DFT results

When a F_i center in monoclinic HfO2 (charge -1, no free-carrier scattering, 1e20 defects/cm³, averaged over directions) is calculated with HSE06 (partly with r²SCAN force constants) + T-matrix and Boltzmann transport (remark: the same calculation in r2SCAN missed its lab check on dopants that give free carriers; the defect's scattering is probably a little low; the host's anharmonic force constants fit less well than usual), the 300 K lattice thermal conductivity with phonon MFPs boundary-limited to 20 nm is 4.69 W/m-K, the 300 K lattice thermal conductivity with phonon MFPs boundary-limited to 100 nm is 6.90 W/m-K and the 300 K lattice thermal conductivity with phonon MFPs boundary-limited to 1000 nm is 9.43 W/m-K. When a Zn_Ga-Fe_Ga pair in beta-Ga2O3 (charge +2, spin 3, on the Ga site with 4 O at a mean 1.84 Å and the Ga site with 6 O at a mean 2.00 Å, about C1 symmetry, nucleus: Fe with 6 O at 1.78 to 2.16 Å, part of the defect and with the most spin) is calculated with DD-PBE0 on HSE06 geometries (remark: transition-metal guests' couplings missed their lab check; the ground state is unsure; the orbital term is left out, and may be large), the isotropic hyperfine constant a of iron-57 is -11.2 MHz and the ⁵⁷Fe dipolar hyperfine parameter A_dip (A∥ = A_iso + 2A_dip) is 2.33 MHz.